{"formula": "rock-salt ZrN", "sg": "Fm-3m", "xc": "DFT (r2SCAN)", "degree of current spin polarization (negative when minority-spin dominated) [%]": 0.00, "lowest intraband plasma frequency over all polarization directions [eV]": 8.93, "intraband plasma frequency maximised over crystal directions [eV]": 8.93, "electron mean free path–resistivity product λρ_0 [10⁻¹⁶ Ω m²]": 6.7, "product of bulk resistivity and mean free path along the most favourable axis [10⁻¹⁶ Ω m²]": 6.7, "resistivity–mean free path product along the least favorable axis [10⁻¹⁶ Ω m²]": 6.7}